r²SCAN gives fcc Cu symmetric tilt Σ5 (210)/[001] GB with Cr solute (Cu-site substitution at the site of greatest compression, GB area per solute 0.86 nm²) (remark: this method missed its lab check) an E_seg vs. substitutional solute in bulk Cu (E_seg < 0: segregation favored) of 0.05 eV. r²SCAN predicts that V at the coincidence interface of Cu(111) with Si-terminated 3C-SiC(111) (substituting on the most open Cu site, one solute atom per 0.72 nm², matched at 13:9 surface cells, rotated by 13.9°, SiC strained by -1.4% and -1.4%) (remark: not checked against measurements; an idealized interface, with no sites tried inside the SiC) has an E_seg vs. substitutional solute in bulk Cu (E_seg < 0: segregation favored) of -0.37 eV. r²SCAN gives Rh at the Cu(111)/TiN(111) coincidence interface with N-terminated TiN (substituting at the most open Cu lattice site, areal density one solute per 0.66 nm², 4:3 cell matching, rotation angle 30°, TiN in-plane strains of -2.4% and -2.4%) (remark: not checked against measurements; an idealized interface, with no sites tried inside the TiN) an E_seg vs. substitutional solute in bulk Cu (E_seg < 0: segregation favored) of 0.02 eV.